First-principles data

crystal & case & method & remark & result \\
\hline
hydroxylated monoclinic HfO2(001), with 7.6 bridging OH per nm², after adsorbing 5.7 HCl per nm² & 1.05 nm² cell & HSE06//r²SCAN+rVV10 & a rebuilt layer, which a real surface needn't reach & energy of the slab's highest occupied electronic state, with the vacuum level at zero -8.85 eV; lowest empty electronic level of the slab, measured from vacuum -3.72 eV \\
h-BN-like Al₀.₇₅Sc₀.₂₅N with 16.7% Y substitution on the cation sublattice, layers constrained to be planar & -2% biaxial strain relative to the wurtzite phase's (0001) plane, one Al₂₈Sc₁₂Y₈N₄₈ SQS cell & HSE06 on r²SCAN+rVV10 geometries & not checked against measurements & valence-band edge referenced to that of the wurtzite film, with anion-site alignment 1.07 eV; energy of the lowest unoccupied state measured from the wurtzite film's, with the anions as the common reference -0.81 eV \\